At the DFT-PBEsol level, V₂CGa in R3̄m shows a θ_D from elastic constants of 565.1 K.
According to DFT-PBEsol, aluminum monoxycarbide in P4̄m2 has a θ_D from elastic constants of 813.3 K.
According to DFT-PBEsol, Mo₂WB₆ in R3̄m has a θ_D from elastic constants of 643.0 K.
At the DFT-PBEsol level, SrCO3 in R3m shows a θ_D from elastic constants of 406.2 K.
At the PET-OMAD-S (machine-learned potential) level, In₄BSb₅ in Imm2 shows a θ_D from elastic constants of 203.3 K.
According to PET-OMat-S (machine-learned potential), MgZnHfTiN₄ in P2/m has a θ_D from elastic constants of 563.1 K.
At the HISS+SOC level, HgBe₂S₂Se in R3m shows a θ_D from elastic constants of 341.4 K.
According to DFT-r2SCAN, sodium lanthanum titanate in R3 has a θ_D from elastic constants of 529.8 K.
According to DFT-PBEsol, In₂STe₂ in Imm2 has a θ_D from elastic constants of 161.7 K.
According to DFT-PBEsol, LaPtAsO₆ in P312 has a θ_D from elastic constants of 399.4 K.
According to DFT-PBEsol, Cu3Ag in P-6m2 has a θ_D from elastic constants of 316.8 K.
At the DFT-PBEsol level, Ra₄SbP₃H₄ in R3m shows a θ_D from elastic constants of 181.4 K.
According to DFT-PBEsol, ZrHfN₂ in Pmmn has a θ_D from elastic constants of 582.9 K.
At the DFT-HSE06 level, TaNb₅ in Cmmm shows a θ_D from elastic constants of 239.3 K.
At the BEEF-vdW level, Sr₂PtH₄ in I4/mmm shows a θ_D from elastic constants of 255.7 K.
At the PET-OMat-S (machine-learned potential) level, GaAl₂P₂Sb in Imm2 shows a θ_D from elastic constants of 370.4 K.